Computed values

HSE06 + spin-orbit coupling gives monoclinic Ba3AsN (C2/m, No. 12) an intrinsic conductivity per unit relaxation time (σ/τ) along the best-conducting principal axis at T = 900 K of 0.00038 ×10¹⁸ per Ω m s, a σ/τ (no doping, second principal direction, T = 900 K) of 0.00033 ×10¹⁸ per Ω m s and an undoped σ/τ along the least conducting axis at 900 K of 0.00026 ×10¹⁸ per Ω m s.
r²SCAN predicts that orthorhombic Ni2Pt (Cmcm, No. 63) has a Ni-site V_zz of 1.23 ×10²¹ V/m², an electric field gradient asymmetry η at the nickel nucleus of 0.75, an absolute value of the nuclear quadrupole coupling constant of nickel of 4.80 MHz, a Pt-site V_zz of -2.58 ×10²¹ V/m² and an electric field gradient asymmetry η at the platinum nucleus of 0.51.